Calculated properties

crystal & space group & method & principal component of the electric field gradient at the copper site [×10²¹ V/m²] & ηQ(Cu) & Cu quadrupolar coupling constant CQ (absolute value) [MHz] & highest zero-field quadrupole resonance frequency of the Cu nuclei [MHz] \\
\hline
Ba2PtCu & P21/m & r2SCAN & 5.24 & 0.74 & 27.8 & 15.1 \\